Calculated properties

Compound; Space group; System; Functional; Remark; Surface energy [J/m²]
(001)-oriented BaAgSbSe3 surface; No. 11; t_film = 9.0 Å; r2SCAN meta-GGA; doubtful: it includes the strain energy of another functional's geometry; 0.3
(101)-oriented Mg5Zn4Al4 surface; No. 87; t_film = 11.3 Å; SOGGA; doubtful: it includes the strain energy of another functional's geometry; 1.0